the gas-phase addition WOCl4 + NH3 → W(NH2)(OH)Cl4 by PBE0-D3(BJ)//ωB97X-D3(BJ) (remark: not checked against measurements) → activation enthalpy at 298 K (from separated reactants, singlet path) 112.3 kJ/mol
H + Ti(CH3)Cl3 → HCl + Ti(CH3)Cl2 (abstraction, gas phase) by PW6B95-D3(BJ)//ωB97X-D3(BJ) (remark: the same calculation in ωB97M-V missed its lab check on activation energies; a far lower saddle may exist) → activation enthalpy at 298 K (from separated reactants, doublet path) 1.0 kJ/mol
gas-phase reaction Hf(MeCp)2Me(OMe) → Hf(MeCp)2HMe + HCHO by r2SCAN-D4//PBE0-D3(BJ) (remark: not checked against measurements; the saddle lies below the separated products) → activation enthalpy at 298 K (one step) 232.7 kJ/mol
gas-phase reaction ZnMe2 + NH3 → ZnMe(NH2) + CH4 by CCSD(T)//PBE0-D3(BJ) (remark: not checked against measurements; the barrier from the reactants' complex may be much higher) → activation enthalpy at 298 K (one step, from separated reactants) 110.9 kJ/mol
gas-phase reaction MoO2Br2 + SiH(NH2)3 → MoH(O)2Br + SiBr(NH2)3, second reactant: a molecular model of a hydride on nitride; surface modeled: silicon nitride by r2SCAN-D4//ωB97X-D3(BJ) (ωB97X-V for some structures) (remark: not checked against measurements; the saddle lies below the separated products; another of the model's groups binds in the highest saddle, which may lie too low) → activation enthalpy at 298 K (from separated reactants, singlet path) 21.6 kJ/mol
gas-phase reaction MoO2Cl2 + H2 → MoO2HCl + HCl by ωB97M(2)//PBE0-D3(BJ) (remark: not checked against measurements) → activation enthalpy at 298 K (one step, from separated reactants) 148.8 kJ/mol
the gas-phase reaction Sn(OtBu)4 + H2O → Sn(OH)(OtBu)3 + tBuOH by PBE0-D3(BJ) (remark: not checked against measurements; the saddle lies below the separated products; the barrier from the reactants' complex may be much higher) → activation enthalpy at 298 K (one step, from separated reactants) 4.8 kJ/mol, activation entropy at 298 K and 1 bar (one step, from separated reactants) -157 J/(mol K)
gas-phase reaction Al(N(CH3)2)2(iPr-amd) → Al(CH3CH(CH3)NC(CH2)NCH(CH3)CH3)(N(CH3)2) + HN(CH3)2, iPr-amd: N,N'-diisopropylacetamidinate by ωB97M-V//PBE0-D3(BJ) (remark: this method missed its lab check on main-group barriers; the saddle lies below the separated products) → activation enthalpy at 298 K (one step) 171.4 kJ/mol
gas-phase reaction S(OiPr)2 → SH(OiPr) + Me2CO by ωB97M(2)//PBE0-D3(BJ) (remark: not checked against measurements) → activation enthalpy at 298 K (one step) 217.3 kJ/mol
gas-phase reaction H2O + Si(CH3)(OSiH3)3 → CH4 + Si(OH)(OSiH3)3, second reactant: a molecular model of a methyl; surface modeled: a low-k organosilicate by PW6B95-D3(BJ)//ωB97X-D3(BJ) (remark: not checked against measurements) → activation enthalpy at 298 K (from separated reactants, singlet path) 170.1 kJ/mol
gas-phase reaction HfEt(NMe2)3 → HfH(NMe2)3 + C2H4 by PBE0-D3(BJ) (remark: not checked against measurements) → activation enthalpy at 298 K (one step) 146.7 kJ/mol, activation entropy at 298 K and 1 bar (one step) -15 J/(mol K)
gas-phase silyl group transfer between CuCl and SiHCl3 producing Cu(SiCl3) and HCl by ωB97M-V//ωB97X-D3(BJ) (remark: not checked against measurements) → activation enthalpy at 298 K (from separated reactants, singlet path) 85.8 kJ/mol
the gas-phase reaction Si(tBu)F3 → SiHF3 + Me2C=CH2 by CCSD(T)//PBE0-D3(BJ) (remark: not checked against measurements) → activation enthalpy at 298 K (one step) 354.2 kJ/mol
gas-phase reaction MoH2Cp2 → MoCp2 + H2 by optB88-vdW//ωB97M-V (remark: the same calculation in ωB97M-V missed its lab check on main-group barriers; a bond opens before this saddle, over an unknown barrier; the products need a change of spin) → activation enthalpy at 298 K (one step) 155.9 kJ/mol
gas-phase reaction Hf(OiPr)4 + HF → HfF(OiPr)3 + iPrOH by PBE0-D3(BJ) (remark: not checked against measurements; the reactants first form a complex; the barrier from the reactants' complex may be much higher) → activation enthalpy at 298 K (one step, from separated reactants) -45.5 kJ/mol, activation entropy at 298 K and 1 bar (one step, from separated reactants) -171 J/(mol K)
gas-phase oxidative insertion of Rh(Me-amd)(CO) into H2O to form RhH(Me-amd)(OH)(CO), Me-amd: N,N'-dimethylacetamidinate by r2SCAN-D4//ωB97X-D3(BJ) (remark: the same calculation in ωB97M-V missed its lab check on activation energies) → activation enthalpy at 298 K (from separated reactants, singlet path) -19.5 kJ/mol